Calculated properties

When ScAl4Sb3P2 in P1 is calculated with HISS (remark: doubtful: it includes the strain energy of another functional's geometry), the mixing energy relative to ScAl4P5 and ScAl4Sb5 in the I-4 structure is 44.81 meV atom⁻¹. When tetragonal Al4ScSb4P in I-4 is calculated with HISS (remark: doubtful: it includes the strain energy of another functional's geometry), the mixing energy relative to ScAl4P5 and ScAl4Sb5 in the I-4 structure is 39.57 meV atom⁻¹.